Ca2Rh3Ni intermetallic (R-3m), +1% uniaxial deformation along [1-100]; DFT-r2SCAN; mean lateral strain ε_lat -0.317 %
Nb4Ni4SiGe3 (I4mm), +1.5% uniaxial deformation along [110]; DFT-r2SCAN; mean lateral strain ε_lat -0.503 %
GaAlPAs (R3m), -3% uniaxial strain along [0001]; DFT-r2SCAN; mean lateral strain ε_lat 0.611 %
MgHgGe2As4 (I-4), -2.4% uniaxial deformation along [001]; DFT-r2SCAN; mean lateral strain ε_lat 0.858 %
ScInN2 (P-4m2), +0.75% uniaxial strain along [001]; DFT-r2SCAN; mean lateral strain ε_lat -0.286 %
Ca2Cu2PAs (P-6m2), +1.6% uniaxial strain along [1-100]; DFT-r2SCAN; mean lateral strain ε_lat -0.373 %
HfSn2O6 (hafnium tin oxide) (P-31m), +2.4% uniaxial deformation along [0001]; DFT-r2SCAN; mean lateral strain ε_lat -0.664 %
SnC (tin carbide) (P42/mnm), -0.5% uniaxial deformation along [001]; DFT-r2SCAN; mean lateral strain ε_lat 0.121 %
Sr2CN2F2 (P-3m1), -1% uniaxial strain along [1-100]; DFT-HSE06; mean lateral strain ε_lat 0.287 %
Zn4InGaO7 (zinc indium gallium oxide) (P63/mmc), +1% uniaxial deformation along [1-100]; DFT-r2SCAN; mean lateral strain ε_lat -0.349 %
Zn5S2SeTe2 (R3m), +0.5% uniaxial deformation along [1-100]; DFT-HSE06; mean lateral strain ε_lat -0.137 %
MoPdNi2Ge2 (molybdenum palladium nickel germanide) (P4mm), -1.5% uniaxial deformation along [001]; DFT-r2SCAN; mean lateral strain ε_lat 0.637 %
Hg4SSeTe2 (I-42m), +2.4% uniaxial deformation along [110]; DFT-r2SCAN; mean lateral strain ε_lat -0.877 %
BaCaAs2 (barium calcium arsenide) (P-6m2), +1% uniaxial deformation along [1-100]; DFT-HSE06; mean lateral strain ε_lat -0.263 %
PdCoO2 delafossite, -0.75% uniaxial deformation along [1-100]; DFT-r2SCAN; mean lateral strain ε_lat 0.196 %
Co2AgAl intermetallic (P3m1), +1% uniaxial deformation along [1-100]; DFT-r2SCAN; mean lateral strain ε_lat -0.326 %